Simulation summary

Compound  Symmetry  Case  Theory  Remark  Result
orthorhombic SrAgIn$_{2}$  Cmcm  neutral antisite In on the Sr sublattice, 32 atoms per supercell  PBEsol  -  DOS within ~0.4 eV of E$_{F}$ 0.396 states/eV per atom
rock-salt InTe  -  Pb substituting for In, on 1 of 16 sublattice sites  LDA  -  DOS within ~0.4 eV of E$_{F}$ 0.414 states/eV per atom
trigonal In$_{3}$N$_{2}$P  P3m1  -  r2SCAN+rVV10+SOC  -  DOS within ~0.4 eV of E$_{F}$ 0.066 states/eV per atom
tetragonal MnPd$_{14}$Ga  P4/mmm  Zn substituting for Pd (site 2 of 5), on 1 of 28 sublattice sites  HISS  -  DOS within ~0.4 eV of E$_{F}$ 0.336 states/eV per atom; spin polarisation of the electronic states near the Fermi level -29.75 %; maximum spin magnetic moment on a single atom 4.517 Bohr magnetons
monoclinic CoAu$_{3}$Cu$_{2}$Sn$_{6}$  C2/m  -  r2SCAN  -  DOS within ~0.4 eV of E$_{F}$ 0.383 states/eV per atom
tetragonal NbPt$_{3}$  I4/mmm  Pd substituting for Pt (site 1 of 2), 16.7% Pd doping  r2SCAN  -  DOS within ~0.4 eV of E$_{F}$ 0.482 states/eV per atom
La2FeAlC  P4/mmm  -  HSE06  -  DOS within ~0.4 eV of E$_{F}$ 0.564 states/eV per atom; spin polarisation of the electronic states near the Fermi level 17.63 %; maximum spin magnetic moment on a single atom 2.869 Bohr magnetons
Pt5Sn  C2/m  neutral B interstitial, 36-atom cell  HSE06  -  DOS within ~0.4 eV of E$_{F}$ 0.497 states/eV per atom
monoclinic ordered Cd$_{0.8}$Hg$_{0.2}$O  C2/m  -  r2SCAN+D3(BJ)-ATM  -  DOS within ~0.4 eV of E$_{F}$ 0.305 states/eV per atom
TaCuZn2  Cmmm  -  r2SCAN  -  DOS within ~0.4 eV of E$_{F}$ 0.356 states/eV per atom; G$_{Hill}$ 67.54 GPa; isotropic Young's modulus in the Voigt–Reuss–Hill (VRH) scheme 176.5 GPa; polycrystalline Poisson's ratio ν (Hill average) 0.307; aggregate compressional wave velocity V$_{P}$ 4.684 km/s; polycrystalline transverse sound velocity 2.472 km/s
tetragonal LaYPd$_{2}$  P4/mmm  -  r2SCAN+rVV10  -  DOS within ~0.4 eV of E$_{F}$ 0.729 states/eV per atom
tetragonal Sr$_{2}$RhPt$_{3}$Si$_{4}$  P$\bar{4}$m2  Eu substituting for Sr, on 1 of 8 sublattice sites  r2SCAN  -  DOS within ~0.4 eV of E$_{F}$ 0.576 states/eV per atom; spin polarisation of the electronic states near the Fermi level 25.35 %; total spin moment m$_{s}$ of the cell 8.037 Bohr magnetons; maximum spin magnetic moment on a single atom 6.755 Bohr magnetons
orthorhombic Au$_{2}$Cu$_{3}$Zn$_{3}$  Pmmm  -  BEEF-vdW  -  DOS within ~0.4 eV of E$_{F}$ 0.267 states/eV per atom
cubic AgCuAl$_{6}$  Fm$\bar{3}$m  -  HSE06  doubtful  DOS within ~0.4 eV of E$_{F}$ 0.348 states/eV per atom
tetragonal ScZr$_{2}$Zn$_{3}$  P4/mmm  -  HISS  -  DOS within ~0.4 eV of E$_{F}$ 0.485 states/eV per atom
hexagonal WAl$_{5}$  P6$_{3}$22  Ba substituting for W, on 1 of 8 sublattice sites  PBEsol  -  DOS within ~0.4 eV of E$_{F}$ 0.331 states/eV per atom
orthorhombic Ba$_{5}$Au$_{2}$Ga  Fmmm  Cu substituting for Au, on 1 of 8 sublattice sites  PBEsol  -  DOS within ~0.4 eV of E$_{F}$ 1.037 states/eV per atom
tetragonal Sc$_{4}$AsTe$_{3}$  I4/mmm  -  PBEsol  -  DOS within ~0.4 eV of E$_{F}$ 0.578 states/eV per atom
trigonal Ni$_{5}$AgIn$_{9}$  P31m  neutral In vacancy defect (next to 1 Ag, 6 In and 5 Ni), 30 atoms per supercell  HSE06  -  DOS within ~0.4 eV of E$_{F}$ 0.267 states/eV per atom
tetragonal YIrAl$_{4}$Si$_{2}$  P4/mmm  -  PBEsol  -  DOS within ~0.4 eV of E$_{F}$ 0.324 states/eV per atom
low-temperature orthorhombic La$_{2}$CuO$_{4}$  -  Nb substituting for Cu, on 1 of 4 sublattice sites  vdW-DF2  -  DOS within ~0.4 eV of E$_{F}$ 0.019 states/eV per atom
Zn2Al3  P-3m1  -  LDA  -  DOS within ~0.4 eV of E$_{F}$ 0.361 states/eV per atom
Y3WHf3N8  R-3m  -  vdW-DF-C09  -  DOS within ~0.4 eV of E$_{F}$ 0.300 states/eV per atom
MgYAu2  P63/mmc  Mn substituting for Mg, 1 in 8  r2SCAN+rVV10  -  DOS within ~0.4 eV of E$_{F}$ 0.504 states/eV per atom; spin polarisation of the electronic states near the Fermi level 0.22 %; total spin moment m$_{s}$ of the cell 3.747 Bohr magnetons; maximum spin magnetic moment on a single atom 4.333 Bohr magnetons